Q: What does MACE-MPA-0 (machine-learned potential) give for TaSiC2 in #115 (remark: without LO-TO splitting)?
A: The highest zone-center phonon frequency is 564 cm⁻¹.

Task: estimate the DFT (PBEsol) result for tetragonal AuCsBr3 perovskite in #139.
Answer: lowest optical phonon at the zone centre (negative if imaginary) 33.44 cm⁻¹